formula	symmetry	system	functional	remark	result
Si	-	oxygen interstitial next to substitutional nitrogen, charge 0, C1 symmetry, local vibrational mode: the 2nd highest of 4	DFT (r2SCAN)	-	fraction of the mode's kinetic energy localized on the defect's N atom 0.77; fraction of the mode's kinetic energy on a Si atom 1.62 Å from the defect's O atom 0.12; fraction of the mode's kinetic energy on a Si atom 1.81 Å from the defect's N atom 0.08; tilt of the defect N atom's oscillation direction away from ⟨110⟩ 3 deg
gas-phase dissociative electron attachment e⁻ + CrO2H(OiPr) → CrO2(OiPr)⁻ + H	-	-	B2GP-PLYP-D3(BJ)//ωB97X-D3(BJ)	not checked against measurements; the double hybrid and the other functionals disagree	thermochemical threshold at 0 K 1.11 eV
a-InGaZnO (In:Ga:Zn = 1:3:2)	-	O atom (neighbours Ga at 1.89 Å (which has 4 O), Ga at 1.94 Å (4 O), In at 2.18 Å (5 O), Zn at 2.28 Å (4 O); 2.11 Å from the defect) at an O vacancy (charge +1; the missing O was bonded to 1 In, 1 Ga and 1 Zn; nearest metals Zn at 1.7 Å, Ga at 1.9 Å, In at 2.6 Å, Ga at 3.0 Å and Ga at 3.0 Å)	LAK on r²SCAN geometries	not checked against measurements; a learned potential made the glass; this form is never the stable one in HSE06	isotropic ¹⁷O hyperfine constant a_iso -74.7 MHz; smallest-magnitude principal value of the ¹⁷O hyperfine tensor -66.6 MHz; principal ¹⁷O hyperfine coupling constant of intermediate magnitude -67.1 MHz; largest-magnitude principal value of the ¹⁷O hyperfine tensor -90.3 MHz
amorphous Al2O3 surface with 7.2 F atoms per nm²	-	reaction F* + aniline → NHPh* + HF, at a gas pressure of 10 Pa, in a 1.11 nm² simulation cell	transition-state theory on optB88-vdW//r²SCAN+rVV10	not checked against measurements; one patch of a glass that a learned potential made; the slab has a lower form	E_a,des of the gaseous product at 250 °C (Arrhenius) 0.32 eV; log10(k_des/s⁻¹) of the gaseous product at 250 °C 12.0
formation of GeH3F and GeH4 from HF and GeH3(GeH3) in aqueous solution	-	1 mol dm⁻³ in pure water, undissociated forms, no explicit solvent	r²SCAN-D4/SMD//B3LYP-D4	checked against only a few measurements; the continuum hydrates HF too weakly	ΔG at 25 °C -25.4 kJ mol⁻¹
polar o-phase (Pca21) ZrO2 (100) film with 2 layers of metal ions and vacuum on both sides	-	bulk P along [001], H2O surface density of 2 per 26 Å² on each of the two faces	PBEsol on r²SCAN+rVV10 geometries	not checked against measurements; sensitive to the arrangement of H	vacuum-level difference ΔE_vac between the two sides (absolute value) 0.00 eV
wurtzite-type AlN(0001) layer contacted on both sides by grounded VN(001) electrodes	-	t_FE = 8 cation layers, VN (rock salt) strained to the FE, abrupt interfaces, single domain	r²SCAN+rVV10	this method missed its lab check; the electrode is strained by up to 7.3%; an electrode reconstructed; sensitive to spin; includes any change in the interface's bonding	switching-induced shift of the electron injection barrier (P away from minus toward the electrode) -0.11 eV; thick-film-scaled ΔΦ_B for electrons (P away from electrode − P toward electrode) -0.11 eV; effective screening length -0.004 angstrom
aqueous cleavage of the Ge-N bond of Ge(OH)3-NHGeH3 (a cluster model of germanium oxynitride) by H3PO4	-	3 extra explicit H2O, [etchant] = 1 M, associative pathway	ωB97M-V/C-PCM//B3LYP-D4	this method missed its lab check; the change with temperature is unreliable	log10(k_Eyring/s⁻¹) per bond at 80 °C with 1 mol/L etchant 6.7; log10(k_Eyring/s⁻¹) per bond at 160 °C with 1 mol/L etchant 7.7
a-InGaZnO (In:Ga:Zn = 4:2:3)	-	Zn atom (with a share of the trapped electrons; neighbours O at 1.93, 2.00 and 2.08 Å; nearest metal In at 2.52 Å; 1.8 Å from the defect) at an O vacancy holding one H (charge -1; as H on metal; the missing O was bonded to 1 In, 1 Ga and 1 Zn; nearest metals Zn at 1.8 Å, In at 1.8 Å, In at 2.8 Å, In at 2.9 Å and Ga at 3.1 Å)	HSE06 on r²SCAN geometries	such values missed their lab check; a learned potential made the glass; metals trap two of the electrons, and in HSE06 such forms are almost never as stable as charge +1	C_Q(⁶⁷Zn) 16.6 MHz; quadrupolar asymmetry parameter η_Q 0.52
PdLiH	P4/mmm	r2SCAN-relaxed structure	r²SCAN with spin–orbit coupling + Boltzmann transport with a constant mean free path	the same calculation in r2SCAN missed its lab check	single-band carrier concentration at 295 K from the absolute value of the mean R_H 6.48 ×10²² cm⁻³; Hall mobility per nm of mean free path at 295 K 0.652 cm²/Vs
the gas-phase ion-pair formation e⁻ + ZrClBr → ZrBr⁺ + Cl⁻ + e⁻	-	-	B2GP-PLYP-D3(BJ)//ωB97X-D3(BJ)	not checked against measurements	thermochemical threshold at 0 K 8.33 eV
indium zinc oxide (amorphous, 1 In per 2 Zn)	-	O atom (neighbours Zn at 1.91 Å (which has 3 O), Zn at 1.95 Å (4 O), Zn at 2.00 Å (4 O), Zn at 2.07 Å (5 O); 2.73 Å from the defect) at an O vacancy (charge 0; the missing O was bonded to 1 In and 3 Zn; nearest metals In at 1.9 Å, Zn at 2.0 Å, Zn at 2.5 Å, Zn at 2.6 Å and Zn at 3.3 Å)	LAK ΔSCF on r²SCAN geometries	not checked against measurements; a learned potential made the glass; the structure isn't a minimum in HSE06; includes a lasting rearrangement of the glass	O 1s XPS binding energy shift vs. the mean over O atoms in the defect-free film 0.60 eV
amorphous phase of Zr2Al2O7	-	reaction Zr-O + H2O → Zr-OH + H-O of one molecule with one Zr-O bond, single reaction site picked for a low TS: breaking bond 2.23 Å, first shell of attacked Zr 7 O, first shell of leaving O 3 Zr, angles to the bond at leaving atom 87° and 146°	PBE0-D3(BJ) on r²SCAN+rVV10 geometries	a learned potential made the glass	computed Γ-point band gap of the cell before the molecule is introduced 6.20 eV
reaction Al(CH3)2(Cp)* → Al(CH3)(Cp)* + CH3* on Al-terminated Al3Ti(110)	-	-	optB88-vdW//rev-vdW-DF2	the same calculation in rev-vdW-DF2 missed its lab check; no saddle was found on the path; a reactant or product has no intact minimum	E_max of the proposed path vs. gas-phase reactant -1.15 eV
H interstitial near the interfaces of HfO2 on SiO2 on Si(110)	-	2.7 Å into the amorphous SiO2 from interface 4, the lower (110) face of Si against SiO2, bonded to 1 O at charge +1, bonded to 1 H at charge -1	hybrid DFT (HSE06)	one site in one model; the defect moves or rebonds away from this site; its depth differs with its charge; this method missed its lab check	energy of the +1/-1 charge transition level above the valence-band maximum of silicon 0.86 eV; E_C − E_t (+1/-1, Si) 0.27 eV; +1/-1 CTL referenced to the VBM of amorphous HfO2 3.44 eV; E_c − E(+1/-1), amorphous HfO2 2.11 eV; +1/-1 CTL referenced to the VBM of amorphous SiO2 4.28 eV; E_c − E(+1/-1), amorphous SiO2 3.20 eV
amorphous InGaZnO4	-	In atom (bonded to 4 O; 2.61 Å from the defect) at interstitial H (charge +1; as a hydroxyl; nearest metals In at 2.4 Å, Zn at 2.5 Å, Zn at 2.6 Å, In at 2.6 Å and Ga at 2.7 Å)	DFT (r2SCAN)	such values missed their lab check, which had only other elements; a learned potential made the glass	quadrupole coupling constant C_Q of ¹¹⁵In -175 MHz; quadrupolar asymmetry parameter η_Q 0.82
reaction Mo((CH3)3CN)(N(CH3)2)2* → Mo(N(CH3)2)2* + (CH3)3CN* on Si-terminated tetragonal MoSi2(112)	-	-	RPBE//rev-vdW-DF2	the barrier may be far too high, as the path may not begin at the reactant's lowest pose	forward barrier E_a,fwd, referenced to the adsorbed reactant 1.12 eV
AlPd2	Pnma	r2SCAN-relaxed structure, b < a < c	hybrid DFT (HSE06)	-	ρλ along the a axis at constant λ 20.1 ×10⁻¹⁶ Ω m²; ρ₀λ product along b (constant mean free path approximation) 11.3 ×10⁻¹⁶ Ω m²; product of bulk resistivity and electron mean free path for current along c, with constant mean free path 10.9 ×10⁻¹⁶ Ω m²; ρλ (constant λ, from direction-averaged σ) 13.0 ×10⁻¹⁶ Ω m²
removal of one fluorine atom from an isolated CuF(NH2) molecule to leave Cu(NH2)	-	-	CCSD(T)//ωB97X-D3(BJ)	not checked against measurements	energy required to break the bond at T = 0 K 4.16 eV
3C-SiC	F-43m	arsenic-for-silicon substitution	r²SCAN with HSE06 band edges	a further charge may be stable; this method missed its lab check	highest stable defect charge state 1 e; lower end of the stable charge-state range 0.00 e
the reaction SiCl2F2* → SiCl2F* + F* on Ni/Si-terminated NiSi(111)	-	-	RPBE//rev-vdW-DF2	the saddle is mainly another motion than the bond's breaking	transition-state energy referenced to the vapour-phase reactant 1.07 eV
dissociation step C2H6(a) → 2 CH3(a) on IrSi(011) with an outermost Si layer (cell edges b < a < c)	-	-	harmonic transition-state theory on rev-vdW-DF2	this method missed its lab check on barriers	lg(k_fwd/s⁻¹) at 200 °C -9.4; lg(k_fwd/s⁻¹) at 300 °C -5.5; lg(k_fwd/s⁻¹) at 400 °C -2.7; base-10 logarithm of the per-site reverse rate constant in s⁻¹ at 300 °C and unit coverages -13.2; log10 of the reaction probability per incident gas molecule at 300 °C -17.3
amorphous In-Ga-Zn oxide (In:Ga:Zn = 5:1:6)	-	O atom (neighbours In at 2.13 Å (which has 6 O), In at 2.20 Å (6 O), In at 2.25 Å (6 O), In at 2.30 Å (6 O)), defect-free, quenched sample 3, rearranged to a lower form, 1 eV broadening, energy scale calibrated to ZnO's measured peak	r²SCAN with half a core hole	such values missed their lab check; a learned potential made the glass	oxygen K-edge photoabsorption onset (defined by σ reaching 0.25 Mb) 531.49 eV; center of gravity of the O K-edge absorption from 528 to 548 eV 538.00 eV; O K-edge XAS peak position (1st of 3 peaks) 533.0 eV; photon energy of O K-edge absorption peak 2 of 3 535.3 eV; O K-edge absorption peak energy (3rd of 3 peaks) 537.7 eV
otherwise clean GaN(10-10) under −3.0% in-plane strain	-	reaction NH3(g) + CH3* → NH2* + CH4(g) (exchange with a surface group; the molecule's H atom bonds to the surface group's C atom, and the rest of the molecule stays on the surface) at a surface Ga atom, H* on an N next to the site, 1.24 nm² cell	HSE06-D3(BJ)//r²SCAN+rVV10	not checked against measurements	transition-state energy relative to the adsorbed state 1.67 eV; E_TS relative to separated reactants -0.09 eV; reverse barrier from the adsorbed products 0.90 eV
reaction IrCl(NH2)(g) + e⁻ → Ir(NH2)(g) + Cl⁻(g)	-	-	B2GP-PLYP-D3(BJ)//ωB97X-D3(BJ)	not checked against measurements; a ground state's spin is unsure; spin-contaminated	thermochemical threshold at 0 K 0.27 eV
gas-phase reaction SiMe2Cl2 + NH3 → SiMe2Cl(NH2) + HCl	-	-	transition-state theory on r²SCAN-D4//PBE0-D3(BJ)	not checked against measurements; the saddle lies below the separated products; the barrier from the reactants' complex may be much higher	log10 of the rate per molecule in s⁻¹ at a co-reactant partial pressure of 100 Pa and 200 °C -2.1; log10 of the rate per molecule in s⁻¹ at a co-reactant partial pressure of 100 Pa and 300 °C -1.3; log10 of the rate per molecule in s⁻¹ at a co-reactant partial pressure of 100 Pa and 400 °C -0.8
SiH2 on Ir(111)	-	-	rev-vdW-DF2	this method missed its lab check	formation energy w.r.t. SiH4(g) + H2(g) -1.70 eV
m-HfO2	-	oxygen vacancy next to a tin-for-hafnium substitution, net charge +1, electron spin 1/2, host O site with 3 bonds to Hf averaging 2.08 Å, symmetry close to C1	DD-PBE0 on HSE06 geometries	this charge is never the stable one	total hafnium spin population 0.10 electrons; total oxygen spin population 0.50 electrons; total tin spin population 0.40 electrons
reaction HCl* → Cl* + H* on Si-terminated CoSi2(111) precovered with 2.0 Co(Cp) per nm²	-	surface cell area 1.49 nm²	harmonic transition-state theory on r²SCAN+rVV10//rev-vdW-DF2	the same calculation in rev-vdW-DF2 missed its lab check on clean surfaces' barriers; the barrier may be too low, as DFT didn't follow the whole path	lg(k_fwd/s⁻¹) at 200 °C 13.0; lg(k_fwd/s⁻¹) at 300 °C 13.1; lg(k_fwd/s⁻¹) at 400 °C 13.1; base-10 logarithm of the per-site reverse rate constant in s⁻¹ at 300 °C and unit coverages 3.6
Ru(0001) with one hcp-bound O atom per four top-layer Ru atoms (2×2 periodicity)	-	surface O atom (bonded to 3 Ru, and to B of the adsorbate; 0.1 Å above the adsorbate-free surface's top heavy atom) beside intact adsorbed BMe3, areal coverage of 0.99 per square nanometer	PBEsol ΔSCF on r²SCAN+rVV10 geometries	its lab check passed, but had no case like this	binding energy of the O 1s photoemission line (zero at the Fermi level, calibrated using one measured line) 530.95 eV
wurtzite ZnO (11-20) slab model (space group P63mc, 10 cation layers, no substrate)	-	H2O uptake: 1 per 29 Å² per face	r²SCAN+rVV10	not checked against measurements	cation layer 1–2 spacing change vs. bulk (layer 1 at surface, avg. of both sides) -9.9 %; cation layer 2–3 spacing change vs. bulk (layer 1 at surface, avg. of both sides) 2.9 %; cation layer 3–4 spacing change vs. bulk (layer 1 at surface, avg. of both sides) -1.4 %; cation layer 4–5 spacing change vs. bulk (layer 1 at surface, avg. of both sides) 0.7 %; cation layer 5–6 spacing change vs. bulk (layer 1 at surface, avg. of both sides) -0.7 %
bare InAs(110) surface	-	reaction Zn (adatom) + In (top layer) → Zn (top layer) + In (adatom) (an adatom's exchange into the top layer), 1.57 nm² surface cell	rev-vdW-DF2//r²SCAN+rVV10	not checked against measurements	E_a 0.88 eV; ΔE‡_rev 1.23 eV